Calculated properties

Crystal  Space group  Method  Result
La2YbPdPt2Sn3  Amm2  r²SCAN  electrons per atom (filled shells, Sn 5s) 1.3; band centre from the Fermi level (filled shells, Sn 5s) -7.57 eV; electrons per atom (filled shells, Sn 5p) 2.7; band centre from the Fermi level (filled shells, Sn 5p) -2.77 eV
Zn(NH3)2Se4  P2_1  r2SCAN+rVV10  elastic constant (C11) 30.8 GPa; elastic constant (C12) 11.9 GPa; elastic constant (C13) 10.9 GPa; elastic constant (C22) 35.8 GPa; elastic constant (C23) 11.4 GPa; elastic constant (C33) 35.8 GPa
BaCuCrS3  P21/m  r²SCAN  nearest neighbours (Cu–S) 2.30 Å; nearest neighbours (Cr–S) 2.40 Å; nearest neighbours (Ba–S) 3.13 Å
1212-type TlSr2YCu2O7  -  r²SCAN  distance to the next valence band of its spin 0.00 eV
Ti4Nb3Bi  P4/mmm  r²SCAN  interband ε2 (0.5 eV) 98; interband ε2 (0.75 eV) 69; interband ε2 (1 eV) 50; interband ε2 (1.25 eV) 39; interband ε2 (1.5 eV) 35; interband ε2 (2 eV) 22
AgSc5S8  F-43m  r²SCAN  nearest neighbours (Sc–S) 2.47 Å; nearest neighbours (Ag–S) 2.50 Å
KMgAuTe2  Cmme  r2SCAN+rVV10  electrons per atom (filled shells, Te 5p) 5.0; band centre from the valence band top (filled shells, Te 5p) -1.81 eV
K2Fe(CO3)(PO4)  P21/m  r2SCAN+U  energy above hull 18 meV/atom; density 2.69 g/cm³